Simulation summary

- bare (010) face of beta-Ga₂O₃, surface Ga atom (bonded to 5 O; 1.8 Å below the adsorbate-free surface's top heavy atom) beside reacted SiH2Cl2 (split into SiH2 (on O) and 2 × Cl (on Ga)), coverage 0.73 per nm²: HSE06 ΔSCF on r2SCAN+rVV10 geometries (remark: its lab check passed, but had no case like this; the surface is metastable, as it has a lower form; its calibration, in a metal, may not carry over; other products may be lower) EB(Ga 2p3/2) (adsorbate-free surface E_vac = 0, calibrated to one experimental line) 1123.95 eV